DFT results

Compound	Symmetry	System	Method	Remark	Result
Pa2VS6	C2/m	-	r2SCAN+rVV10	-	theoretical density 6.44 g/cm³; formation energy ΔEcp relative to the most competing phases 27 meV atom⁻¹; cohesive energy (E_coh) 5.82 eV per atom
CrSnAsO6	P312	-	r2SCAN+U	-	enthalpy of formation -1.9 eV per atom
Lu3CoC4	Immm	(114) surface	r2SCAN	-	γ_surf 1.7 J m-2
Tb2FeRuSi2	P-4m2	-	r2SCAN+rVV10	4f moments left out	maximum magnetic moment on an individual atom 2.39 Bohr magnetons; volume magnetization μ0M 0.01 T; Fermi-level spin polarization magnitude 10 %; FM stabilisation energy against the most favourable competing order -9 meV per magnetic atom
calcium zinc oxysulfide (CaZnOS)	P63mc	K_Ca center	r2SCAN, against HSE06's band edges	-	acceptor energy level EA measured from the top of the valence band 0.60 eV; ionization energy of the deepest defect level, measured from the nearer band edge 0.60 eV; peak emission energy Eem of the defect 2.77 eV; classical capture barrier 2.82 eV
Y2CuTe	Cmcm	-	r2SCAN+rVV10	-	lowest E_f (antisite pair) 1.26 eV
orthorhombic gadolinium scandate	-	-	r2SCAN+rVV10	-	B0 182 GPa
AgMo2SbO8	C2/m	-	r2SCAN+rVV10	-	energy of the next band above the CBM at the same k-point, relative to the CBM 0.24 eV; minimum VB1–VB2 splitting over states near the VBM 0.34 eV; mh* along the lightest direction 0.95 mₑ; hole effective mass in the heaviest direction 4.28 mₑ; absolute VBM offset between spin channels 0.00 eV; energy separation to the next band at the valence band maximum 0.41 eV
Ba3LaIn4	P4/mmm	(111) surface	r2SCAN	-	γ_surf 0.6 J m-2
Mg8Hg4Zn3BeS16	I-4m2	-	r2SCANh	-	magnetic moment per atom 0.0 Bohr magnetons per atom
lithium triniobate (LiNb3O8)	P21/c	-	HSE06 (on a learned potential's structures, which DFT didn't relax again where its forces were small, with any size correction from that potential's own relaxations, and in HSE06's lattice)	here with no correction for the supercell's size	activation energy for oxygen migration in all three dimensions by the vacancy mechanism, calculated with HSE06 1.31 eV
Fe13Co3	P4/mmm	-	r2SCAN	-	maximum magnetic moment on an individual atom 2.84 Bohr magnetons; volume magnetization μ0M 2.51 T; Fermi-level spin polarization magnitude 48 %; FM stabilisation energy against the most favourable competing order 197 meV per magnetic atom
Ca16BiAl23O52	I-4	-	r2SCAN	-	enthalpy of formation -3.2 eV per atom
(041)-oriented ZrSe5 surface	Cmcm	-	rev-vdW-DF2	-	γ_surf 0.3 J m-2
Ag8Sn3WTe4S8	Cm	-	HSE06	-	calculated Eg (direct) 1.14 eV
(10-17)-oriented Rb2Sn2O3 surface	R-3m	-	r2SCAN+rVV10	-	γ_surf 0.5 J m-2